r2SCAN + T-matrix and Boltzmann transport predicts that the point defect Mo_{In} in In1 N1 (+3 charge state, 1 × 10²⁰ defects per cm³, excluding scattering by free carriers, isotropic average) (remark: this method missed its lab check on dopants that give free carriers; the defect's scattering is probably a little low; the change in the bonds probably reaches beyond the atoms calculated) has a lattice thermal conductivity (T = 300 K, boundary mean free path Λb = 20 nm) of 8.61 W/(m·K), a lattice thermal conductivity (T = 300 K, boundary mean free path Λb = 100 nm) of 17.3 W/(m·K) and a lattice thermal conductivity (T = 300 K, boundary mean free path Λb = 1000 nm) of 32.2 W/(m·K).
r2SCAN+rVV10 gives Mo(CO)₆ adsorbed on the bare (111) facet of Pd (associative (non-dissociative) adsorption at 0.95 nm⁻²) (remark: at best metastable, as a reacted form is lower in r2SCAN+rVV10) an adsorbate charge state from Bader charge analysis (net charge, electron gain negative) of -0.30 e and a ΔWF on adsorption of 0.17 eV.
rev-vdW-DF2 on r2SCAN+rVV10 geometries gives a lone N atom on free-standing monolayer h-BN with one B vacancy whose 3 bordering atoms are exchanged for O (placed at its deepest site) (remark: bonds of the sheet break open; a lower state that displaces an atom of the sheet isn't counted) a total magnetic moment μ_tot (spin contribution) of 1 Bohr magnetons.
r2SCAN meta-GGA predicts that a-La₂O₃/a-HfO₂ interface with a nearby oxygen vacancy (layer: amorphous HfO₂, distance from interface 1: 4.3 Å, bonded atoms: 3 Hf) (remark: one site in one model; the same calculation in HSE06 missed its lab check) has a +1/0 CTL referenced to the VBM of amorphous La₂O₃ of 2.52 eV.
PBEsol ΔSCF on HSE06 geometries gives a C atom (bonded to 4 Si at 1.86 to 2.00 Å; 2.8 Å from the defect's centre; 1.3 Å into the 4H-SiC from the interface at the Si face (0001) of 4H-SiC) at interstitial H (charge -1; 1.5 Å into the amorphous SiO2 from the interface at the Si face (0001) of 4H-SiC) in a stack of nitrided SiO₂ layer on the basal faces of 4H-SiC (remark: atoms' shifts narrowly missed their lab check; one small model of the interface; includes a wider rearrangement of the stack; atoms move off their sites) a ΔBE(C 1s) vs. the interior average of defect-free 4H-SiC of -0.74 eV, a carbon 1s chemical shift excluding final-state screening, referred to the average photoemission line inside the defect-free SiC (4H polytype) of -0.71 eV and a C 1s CLS, final-state part (ref. mean line inside defect-free 4H-SiC) of -0.03 eV.
r2SCAN on HSE06 geometries predicts that the point defect Rh_{Ga} in monoclinic Ga₂O₃ (charge +2, spin 1, on the Ga site with 6 O at a mean 2.00 Å, about Cs symmetry, nucleus: O with 3 Ga at 1.93 to 2.18 Å and 1 Rh at 1.94 Å, 1.94 Å from the atom with the most spin) (remark: in a test radical the isotropic part was over 25% off the all-electron value) has an a_iso(¹⁷O) of -4.73 MHz and an anisotropic ¹⁷O hyperfine coupling constant b (A∥ = a + 2b) of 3.67 MHz.
HSE06 ΔSCF on r2SCAN+rVV10 geometries gives an O atom (bonded to C and Hf; one of 4 alike) of intact adsorbed Hf(OEt)4 on low-cristobalite SiO₂ (101) facet terminated by single silanols at 4.9/nm² (adsorbate coverage of 0.61 per nm²) (remark: not checked against measurements; at best metastable, as a reacted form is lower) a core-level O 1s binding-energy shift (relative to O bonded to C and Hf in gaseous Hf(OEt)4, a mean over 4 such atoms) of -0.07 eV.
r2SCAN with semicore states gives the 102 O atoms in amorphous mixed oxide of indium, gallium and zinc in the atomic proportions 2:3:1 (quenched sample no. 7, free of defects) (remark: such values missed their lab check; a learned potential made the glass) an average magnitude of the ¹⁷O quadrupole coupling constant C_Q over all O atoms of 4.24 MHz, an average absolute ¹⁷O NQCC (C_Q) across the 3 sites bonded to 2 metal cations of 4.99 MHz, an average absolute ¹⁷O NQCC (C_Q) across the 69 sites bonded to 3 metal cations of 4.83 MHz and an average absolute ¹⁷O NQCC (C_Q) across the 30 sites bonded to 4 metal cations of 2.80 MHz.
rev-vdW-DF2 predicts that SiH4 adsorbed on Ru/Si-terminated CsCl-type RuSi(110) precovered with 14.4 Si per nm² (0.97 nm² cell) has a sum of net atomic Bader charges over the adsorbate of -0.02 e, an adsorption-induced work function shift Δφ of 0.00 eV and a highest harmonic wavenumber of the adsorbate of 2172 cm⁻¹.
transition-state theory on r2SCAN+rVV10 gives the reaction TiCl3* → TiCl2* + Cl* (further dissociation; following TiCl4 → TiCl3* + Cl*; the grafted Ti is bonded to two O of the surface) on monoclinic-phase ZrO₂(1̄11) with no adsorbates (in-plane supercell area 1.33 nm²) (remark: not checked against measurements) a log10 of the rate constant in s⁻¹ at 100 °C of 11.5, a log10 of the rate constant in s⁻¹ at 200 °C of 11.7, a log10 of the rate constant in s⁻¹ at 300 °C of 11.8 and a log10 of the rate constant in s⁻¹ at 400 °C of 11.9.
optB88-vdW//rev-vdW-DF2 gives SiI₄ adsorbed on the Si/Ti-terminated Ti₅Si₃(0001) surface (remark: the same calculation in rev-vdW-DF2 missed its lab check; the program warned about an electronic state; some starts fell apart, so it may be short-lived) an energy of adsorption (negative = exothermic) of -2.37 eV and a formation energy taking HI(g), SiH₄(g) and H₂(g) as reference states of -5.11 eV.
PBEsol at r2SCAN's lattice predicts that the point defect S_{Si} in Si (charge +2, Td symmetry, atom: the defect's S, with 4 Si as neighbours) has an Einstein frequency along the stiffest axis (all other atoms fixed, 64-site supercell, single k-point) of 237 cm⁻¹.
RPBE gives an isolated Ta adatom on Mo(211) (remark: the same calculation in r2SCAN+rVV10 missed its lab check on barriers) an Ed (hopping, easiest direction) of 0.518 eV, an Ea for hopping along the second-fastest diffusion direction of 2.547 eV and an adatom–substrate atom exchange barrier of 1.174 eV.
HSE06 on r2SCAN+rVV10 geometries predicts that layered hexagonal (held flat) ZnO with Mn on 4.17% of the cation sites (stress-free, one quasi-random Zn46Mn2O48 cell) (remark: not checked against measurements) has a ΔEv relative to wurtzite (anion alignment) of 0.37 eV and a conduction-band offset relative to the wurtzite phase, aligned at the anions of 0.05 eV.
r2SCAN meta-GGA gives the point defect Fe_{Si} in zinc-blende SiC (net magnetization 3 μB (q = +1), 4 μB (q = 0)) (remark: a lower electronic state was found; such energies were too low in their lab check) a vertical emission energy for radiative electron capture at charge state +1 of 0.91 eV, a vertical electron photoionization energy of the defect in charge state 0 of 1.48 eV, a vertical PL energy, valence band hole captured by the defect at q = 0 of 0.25 eV and a vertical photoionization energy for hole emission from charge state +1 of 0.81 eV.
HISS predicts that the point defect Fe_{Mg} in Mg1 O1 (net magnetization 5 μB (q = +1), 4 μB (q = 0)) (remark: such values missed their lab check) has a relaxation energy in charge state +1, from the equilibrium geometry of charge state 0 of 1.31 eV, a Huang–Rhys factor on the q = +1 potential energy surface, starting from the q = 0 structure of 16, a ħω_eff, charge state q = +1, along the +1/0 configuration coordinate of 77 meV, a relaxation energy in charge state 0, from the equilibrium geometry of charge state +1 of 1.33 eV, a Huang–Rhys factor on the q = 0 potential energy surface, starting from the q = +1 structure of 17 and a ħω_eff, charge state q = 0, along the +1/0 configuration coordinate of 77 meV.
HSE06 on r2SCAN geometries gives c-Ge (Fd-3m) at a substitutional V doping level of 6.8×10²⁰ cm⁻³ (atomic fraction 1.56%) (periodically repeated neutral dopants, lattice constants fixed at the undoped r2SCAN values, no SOC, L-point conduction band edge) (remark: not checked against measurements) a Fermi velocity relative to that of the undoped band, corrected for supercell zone folding of 0.85, a spectral weight of the unfolded band at the Fermi surface of 86 %, a relative V weight in the band's Fermi-surface states of 7.3 % and a contribution of the replaced host atom to the band at the Fermi surface before doping of 1.6 %.
HSE06 on r2SCAN geometries gives a Zn atom (neighbours O at 1.98, 2.02, 2.05 and 2.36 Å; H at 1.72 Å; nearest metal Zn at 2.93 Å; 1.72 Å from the defect) at two interstitial H from a split H2 (charge 0; as one H on metal and a hydroxyl; the metals nearest to either H are Zn at 1.7 Å, Zn at 1.8 Å, Zn at 2.2 Å, In at 2.6 Å and In at 2.8 Å) in amorphous mixed oxide of indium, gallium and zinc in the atomic proportions 2:1:3 (remark: such values missed their lab check; a learned potential made the glass) a ⁶⁷Zn quadrupole coupling C_Q (eQV_zz/h) of -7.5 MHz and an EFG asymmetry parameter η of 0.42.
HSE06 hybrid DFT predicts that interstitial W in MgAl2O4 spinel [Fd-3m] (remark: a lower state may be missing; this method missed its lab check on levels) has a luminescence band width at 300 K for capture of an electron by the defect with charge +4 of 0.78 eV.
r2SCAN on HSE06 geometries gives a S_{O}-Mg_{Hf} pair in baddeleyite-type HfO₂ (charge +1, spin 1/2, on the O site with 3 Hf at a mean 2.08 Å, about C1 symmetry, nucleus: Mg with 6 O at 2.00 to 2.47 Å and 1 S at 2.43 Å, part of the defect, 2.43 Å from the atom with the most spin) (remark: this charge is never the stable one) a net unpaired spin inside the atomic Voronoi polyhedron of -0.002 electrons.
B3LYP-D4/C-PCM with no outer waters predicts that [Ru(C₂H₈N₂)₂(H₂O)₂]²⁺ dissolved in water (octahedral, singlet, ligand bound by 4 amine N; ligand, in any protonation state: ethylenediamine) has an O–H bond length for the most positively charged H of 0.970 angstrom, a zero-point energy correction of 741.6 kJ/mol and a ruthenium coordination number (CN) of 6.
RPBE//r2SCAN+rVV10 predicts that the reaction C2H5* → C2H5(g) (desorption of a radical) at a surface As adatom on otherwise clean InAs(111)B-2×2 (next to an unterminated As atom, 1.92 nm² supercell) (remark: not checked against measurements) has an E_des of 0.54 eV.
binary-encounter-Bethe (BEB) theory on G0W0 levels//ωB97X-D3(BJ) predicts that gaseous MoH2F (name: fluorodihydridomolybdenum) (remark: not checked against measurements) has an electron-impact TICS at 70 eV of 7.63 Å², an electron-impact TICS at 100 eV of 7.53 Å², an electron-impact TICS at 200 eV of 6.18 Å², an electron-impact TICS at 500 eV of 3.76 Å² and an electron-impact TICS at 1000 eV of 2.32 Å².
PBEsol ΔSCF on r2SCAN+rVV10 geometries predicts that a C atom (in C6H18N3Sn; bonded to 3 H and N; one of 6 alike) of the adsorbed product of the step N-H* + Sn(NMe2)4 → N-Sn(NMe2)3* + HNMe2 on AlN(101̄0) with coadsorbed NH₂ and H, one on each first-layer Al and N atom, respectively (adsorbate coverage of 1.08 per nm²) (remark: not checked against measurements; the product may have lower forms) has a carbon 1s binding energy minus that of carbon bonded to 3 hydrogen atoms and one nitrogen atom in gaseous Sn(NMe2)4 of -1.70 eV.